crystal & symmetry & system & experimental value & functional & remark & result \\
\hline
trigonal Sn$_3$Te$_2$Se & #164 & - & - & DFT-r2SCAN & - & magnetic moment 0.00 μB/atom \\
hexagonal KSnSb (potassium tin antimonide) & #186 & temperature: 600, doping: 19 & - & scattering in proportion to the density of states in r2SCAN with spin-orbit coupling & - & Seebeck coefficient at 600 K and an electron concentration of 10¹⁹ cm⁻³ (scattering rate proportional to the DOS) -275 μV/K; Seebeck coefficient α at n$_h$ = 10¹⁹ cm⁻³ and T = 600 K with relaxation time τ ∝ 1/DOS 212 μV/K \\
Zn2GaO2N & Cmc21 & - & - & HSE06+D3 & - & magnetic moment 0.00 μB/atom \\
monoclinic La$_2$ZnTiO$_6$ (lanthanum zinc titanium oxide) & #14 & - & - & derived from first-order quasi-harmonic phonons in HSE06 (with r2SCAN's k-mesh correction) & - & mean linear CTE mismatch with 17 × 10⁻⁶/K at room temperature (HSE06) 7.45 10⁻⁶/K \\
trigonal KBa$_2$Nb$_3$O$_9$ (potassium barium niobium oxide) & #164 & - & - & DFT-PBEsol & - & ω$_{ln}$ 39.9 meV; twice the first moment of the Eliashberg function α²F(ω) 434 meV² \\
monoclinic RhSbAs & #14 & - & - & r2SCAN+rVV10 & - & V/N 19.5 A^3/atom \\
(101)-oriented tetragonal MgHgGe$_2$P$_4$ surface & #82 & - & - & r2SCAN+rVV10 & - & γ$_{surf}$ 0.87 J/m2 \\
orthorhombic NdGaO$_3$ (neodymium gallium oxide) & #62 & - & - & DFT-HSE06 & 4f moments left out & magnetic moment 0.00 μB/atom \\
MgMn6O12 & Cc & - & - & DFT-r2SCAN & - & V/N 10.2 A^3/atom \\
monoclinic ScGaO$_3$ (scandium gallium oxide) & #12 & - & - & r2SCAN with independent particles and HSE06's gap, where absorption reaches 1 per μm & - & photon energy at which the absorption coefficient reaches 1 μm⁻¹ 5.40 eV \\
shandite Rh3Sn2S2 & R-3m & - & - & DFT (LDA) & - & bulk modulus B 134 GPa \\
rhombohedral Zn$_3$In$_2$Te$_6$ (zinc indium telluride) & #146 & - & - & DD-RSH-CAM with spin-orbit coupling & - & calculated electronic band gap 1.54 eV \\
trigonal Ti$_4$CNS$_2$ & #164 & - & - & DFT-r2SCAN & - & enthalpy of formation -1.59 eV per atom \\
tetragonal V-Fe-Co compound VFe$_4$Co & #123 & - & - & DFT-r2SCAN & - & shear modulus μ 95 GPa; Young's modulus of elasticity 240 GPa \\
tetragonal Ti-Fe-Ni compound TiFeNi$_6$ & #123 & - & - & DFT-r2SCAN & - & V/N 11.1 A^3/atom \\
MgNb2O6 & Pbcn & compare: mixture & - & RPBE against the same mixture relaxed again & - & RPBE reaction energy for formation from the competing phases -49 meV atom⁻¹ \\
CdAl2O4 & R-3 & - & - & r2SCAN0 & - & calculated smallest valence-to-conduction band separation at the same k-point 5.70 eV; mass density 4.16 g/cm3; E$_{hull}$ (compound itself excluded from the hull) 11 meV atom⁻¹ \\
BaCaFeN2 & C2/m & - & - & Boltzmann equation in r2SCAN & - & proportion of κ$_L$ due to wave-like phonon tunnelling at room temperature (Boltzmann equation, r2SCAN) 1.91 %; mean relative spectral width of the phonon modes at room temperature from Boltzmann transport theory at the r²SCAN level 1.87 % \\
orthorhombic Rb$_2$As$_3$ (rubidium arsenide) & #69 & (101) facet & - & DFT-r2SCAN & - & γ$_{surf}$ 0.24 J/m2 \\
trigonal BiTeI & #156 & - & electronic permittivity 19 (in the basal plane) & DFT-r2SCAN & - & r2SCAN high-frequency relative permittivity 10.47 \\
monoclinic Ba-Sn-Bi compound BaSn$_2$Bi & #8 & - & - & r2SCAN+rVV10 & - & E$_p$,mid/E$_p$,max of the three principal plasma energies 0.71; α$_{sol}$ (flat surface) 34 %; visible light transmittance of a film 10 nm thick 24 %; plasmonic quality factor −ε$_1$/ε$_2$ at 633 nm 0.42; reflectance (633 nm) 63 %; polarised reflectance contrast ΔR at 633 nm 20 points \\
rhombohedral Mn-Co-Ga compound MnCo$_2$Ga$_4$ & #166 & - & - & r2SCAN, from the optical spectrum & - & Drude plasma energy ħω_p 4.13 eV \\
hexagonal Pa-Zn-Al compound Pa$_2$ZnAl$_3$ & #194 & - & - & DFT-r2SCAN & - & E$_p$,mid/E$_p$,max of the three principal plasma energies 0.90; α$_{sol}$ (flat surface) 33 %; visible light transmittance of a film 10 nm thick 22 %; plasmonic quality factor −ε$_1$/ε$_2$ at 633 nm 0.41; reflectance (633 nm) 63 %; polarised reflectance contrast ΔR at 633 nm 6 points \\
La2NI & P63/mmc & - & - & DFT-r2SCAN & - & mass density 6.82 g/cm3; E$_{hull}$ (compound itself excluded from the hull) 19 meV atom⁻¹; E$_{coh}$ per atom 4.95 eV per atom; electronic DOS g(E$_F$) 0.26 per eV per atom \\